DFT results

We ran GGA-PBE on cubic CaTiO3 (Pm-3m) and found that its Voigt–Reuss–Hill shear modulus is 103.8 GPa, its VRH-averaged elastic modulus E is 260.1 GPa, its C11 is 332.1 GPa, its C12 is 96.98 GPa and its C44 is 95.51 GPa. In experiments on CaTiO3 (perovskite, Pnma), the shear modulus is 104 GPa (isotropic aggregate value).

We ran PET-OMat-S (machine-learned potential) on monoclinic Ga3In4P6As (No. 8) and found that its Voigt–Reuss–Hill shear modulus is 36.06 GPa, its VRH-averaged elastic modulus E is 90.73 GPa, its νH is 0.258, its HV (empirical estimate) is 5.445 GPa, its longitudinal acoustic velocity (polycrystalline average) is 4.944 km s⁻¹ and its shear sound speed (polycrystalline) is 2.823 km s⁻¹.

When tetragonal PbTiSr2O6 (No. 123) is calculated with MACE-MPA-0 (machine-learned potential), the Voigt–Reuss–Hill shear modulus is 72.24 GPa, the VRH-averaged elastic modulus E is 184.2 GPa, the C11 is 235.1 GPa, the C12 is 97.94 GPa, the C13 is 78.80 GPa and the C33 is 244.7 GPa.

We ran MACE-MPA-0 (machine-learned potential) on rhombohedral NiRuSi4 (No. 166) and found that its Voigt–Reuss–Hill shear modulus is 18.15 GPa, its VRH-averaged elastic modulus E is 52.40 GPa, its C11 is 172.1 GPa, its C12 is 139.0 GPa, its C13 is 135.7 GPa and its C33 is 234.9 GPa.